Computed values

| Compound | Space group | Case | Functional | Result |
|---|---|---|---|---|
| As4BeGe2Zn | I-4 | - | DFT-r2SCAN | lattice constant a 5.530 Å; lattice constant c 11.05 Å; density 5.103 g/cm³; mean distance to the nearest neighbour 2.336 Å |
| SrCdCu4O6 | Pmm2 | +1.2% biaxial strain in the (001) plane | DFT-r2SCAN | lattice constant a 4.011 Å; lattice constant b 10.88 Å; lattice constant c 3.482 Å; density 6.014 g/cm³; mean distance to the nearest neighbour 1.973 Å; shortest distance from Cd to its first shell of neighbours 2.220 Å |